| formula | symmetry | theory | mean atomic volume [Å^3/atom] |
|---|---|---|---|
| FeBPO$_4$(OH)$_2$ | P3$_2$21 | r2SCAN+U | 9.5 |